DFT results

[rev-vdW-DF2] CH4* dissociation to CH3* + H* on CH/Ru(0001) with 13.8 CH species/nm², cell cross-section 1.02 nm^2: C-H separation at the saddle point for the dissociating bond = 1.55 Å, magnitude of the imaginary frequency at the transition state in the rigid-slab approximation = 930 cm^-1, total net Bader charge of the adsorbed species in the TS geometry = -0.11 e, zero-point energy correction to the forward activation energy = -0.11 eV
[rev-vdW-DF2] reaction Rh(EtCp)(CO)2* → Rh(cyclo[C(CHCH3)CHCHCHCH])(CO)2* + H* on Rh(111) (remark: it probably has a faster way to split): C-H separation at the saddle point for the dissociating bond = 1.57 Å, magnitude of the imaginary frequency at the transition state in the rigid-slab approximation = 885 cm^-1, total net Bader charge of the adsorbed species in the TS geometry = -0.12 e, zero-point energy correction to the forward activation energy = -0.19 eV